SiCl2N(C(CH3)(NCH(CH3)2))(CH(CH3)2)* → iPr-amd* + SiCl2* on the Co/Si-terminated CoSi(100) surface, iPr-amd: N,N'-diisopropylacetamidinate by rev-vdW-DF2 (remark: not checked against measurements) → ΔE_rxn (species adsorbed separately) -0.15 eV
isolated neutral Cd–Cs diatomic system, minimum-energy electronic state among those found by scalar-relativistic r2SCAN → HOMO energy at 0.35 Å -1.70 eV, HOMO energy at 0.4 Å -1.96 eV, HOMO energy at 0.45 Å -3.73 eV, HOMO energy at 0.5 Å -5.20 eV, HOMO energy at 0.6 Å -4.50 eV, HOMO energy at 0.7 Å -4.47 eV
unsupported ultrathin film of alpha-phase Ga2O3 (corundum, R-3c) consisting of 3 cation layers parallel to (01-12), Miller indices referred to a 5.0 × 5.0 × 13.4 Å cell, clean surface by r2SCAN+rVV10 (remark: not checked against measurements) → in-plane polar displacement of cations relative to anions at the film centre (magnitude) 0.041 Å, magnitude of the out-of-plane cation off-centering relative to the anions at the slab center 0.020 Å
transfer of one hydrogen atom from CH3OH* to the surface, leaving CH3O*, on Ru(0001) initially covered with 1.9 EtCp groups/nm², surface cell area 1.59 nm² by RPBE//rev-vdW-DF2 (remark: not checked against measurements) → ΔE_rxn (species adsorbed separately) -0.26 eV
an isolated pair of neutral Ca and Os atoms, lowest electronic state found, relative to the separate atoms by scalar-relativistic Hartree-Fock (remark: not checked against measurements; lacks spin-orbit coupling, which matters here) → E_int at R = 1 Å 143.8 eV, E_int at R = 1.1 Å 91.38 eV, E_int at R = 1.2 Å 58.95 eV, E_int at R = 1.3 Å 38.31 eV, E_int at R = 1.4 Å 25.14 eV, E_int at R = 1.5 Å 16.89 eV
Ni2ZnGe [Fm-3m], (111) top surface, current in that plane and perpendicular to [10-1], single crystal with fully diffuse surfaces by r2SCAN + a Boltzmann size-effect model (remark: not checked against measurements; its bulk resistivity comes from a calculation that missed its lab check) → electrical resistivity at T = 295 K for a square cross-section interconnect line with 5 nm width 28.8 μΩ·cm, electrical resistivity at T = 295 K for a square cross-section interconnect line with 10 nm width 21.5 μΩ·cm, electrical resistivity at T = 295 K for a square cross-section interconnect line with 20 nm width 17.8 μΩ·cm
amorphous Si3N4 surface with 4.3 NH2 nm⁻² and 4.3 NH nm⁻², reaction N-H* + HfCpCl3 → N-Hf(C5H5)Cl2* + HCl (HfCpCl3 = trichloro(cyclopentadienyl)hafnium) at a full inhibitor layer of acetylacetone (enol) (bound by Hacac + NH2* → C5H7O2* + NH3; 3.4 per nm²), 1.16 nm² supercell, gas pressure 10 Pa by transition-state theory on HSE06-D3(BJ)//r2SCAN+rVV10 (remark: not checked against measurements; from a constrained structure, not a true saddle; its edge-sharing tetrahedra may be unusually reactive; one patch of a glass that a learned potential made; the slab has a lower form; with estimated vibrations) → base-10 logarithm of the unimolecular rate constant from the adsorbed state in s⁻¹ at 250 °C -46.9
bare Co(0001), reaction HfCl4 → HfCl3* + Cl*, 0.84 nm² cell, gas at 10 Pa by transition-state theory on rev-vdW-DF2//r2SCAN+rVV10 (remark: this method missed its lab check on sticking probabilities) → E_a(from adsorbed state, 250 °C) in the Arrhenius rate law 0.12 eV, base-10 logarithm of the unimolecular rate constant from the adsorbed state in s⁻¹ at 250 °C 11.2, log10 of the backward rate constant (s⁻¹) at 250 °C 10.9, log₁₀ of the forward reaction rate per surface site (s⁻¹) at 250 °C, back reaction ignored 4.1
F on O's site in a stack of amorphous HfO2 between Pt(111) electrodes, 9.0 Å from the electrode's outer plane at interface 1, in the amorphous HfO2, at a site bonded to 4 Hf, 9.9×10¹³ per cm² by r2SCAN (remark: one site in one model) → number of electrons transferred from the defect to the electrode (Bader) 0.44, Q_Bader(F) -0.82 e, shortest bond length of the F atom, to Hf 2.23 Å
diffusion of the Al self-interstitial along the coincidence interface of Al3Sc(111) with Ta-terminated WC-type TaN(0001), 1:4 surface unit cells, twist angle 0°, in-plane strain in TaN of -1.6% and -1.6% by PBEsol (remark: the same calculation in r2SCAN missed its lab check; an idealized interface) → ΔE_m ([10-1]) 0.32 eV, ΔE_m ([-12-1]) 0.32 eV, excess migration barrier over bulk for the easiest direction 0.28 eV, migration barrier in the easiest direction minus the bulk's, plus the segregation energy -0.70 eV
fluorosilicate glass (SiOF) with 7% F (modelled as Si36F8O68), one H2O molecule, at one cell's bottleneck, in a ring of 8 Si and 8 O atoms, centred 1.72 Å from the nearest atom of the undisturbed glass, closest contact H to F 1.91 Å by rev-vdW-DF2 on r2SCAN+rVV10 geometries (remark: not checked against measurements; the glass is a bond-switching model) → permeation activation energy E_P (maximum along the most favorable pathway through the glass, measured from the free gas) 0.23 eV, energy barrier for diffusion along the easiest path through the glass (highest point minus lowest-energy site) 0.67 eV
reaction Mo(CH2CHCHCH2)3(g) + 3/2 (CH3)2NNH2(g) → Mo(s) + 3/2 CH3NCH2(g) + 21/4 C2H4(g) + 3/2 HCN(g) by CCSD(T) with measured sublimation enthalpies → heat of reaction at 298 K (ΔH) 1.10 eV
gaseous AlCl(NHtBu), name: (tert-butylamido)chloroaluminium by ωB97M-V without VV10//ωB97X-D3(BJ) → permanent dipole moment 2.83 D
amorphous In-Ga-Zn oxide (In:Ga:Zn = 5:1:6), O atom (neighbours In at 2.07 Å (which has 5 O), In at 2.07 Å (5 O), In at 2.12 Å (5 O); 2.74 Å from the defect) at an O vacancy (charge +2; the missing O was bonded to 1 In, 1 Ga and 1 Zn; nearest metals Zn at 2.4 Å, Ga at 2.7 Å, In at 2.8 Å, Zn at 3.2 Å and Zn at 3.3 Å) by r2SCAN with half a core hole (remark: such values missed their lab check; a learned potential made the glass) → O K-edge XANES onset shift (same atom, with defect minus without) -0.12 eV, E_centroid(with defect) − E_centroid(without defect) for the same atom's O K-edge absorption 0.20 eV
gas-phase reaction Al(hfac)3 + H2O → Al(OH)(hfac)2 + Hhfac, hfac: hexafluoroacetylacetonato by r2SCAN-D4//PBE0-D3(BJ) (remark: not checked against measurements) → reaction enthalpy at 298 K 108.3 kJ mol⁻¹
SiF4 adsorbed on Ni-terminated δ-Ni2Si(100) (axes b < a < c) by rev-vdW-DF2 (remark: this method missed its lab check on binding energies) → harmonic ΔG_ads at 200 °C, 10 Pa 0.82 eV, harmonic ΔG_ads at 300 °C, 10 Pa 1.03 eV, harmonic ΔG_ads at 400 °C, 10 Pa 1.23 eV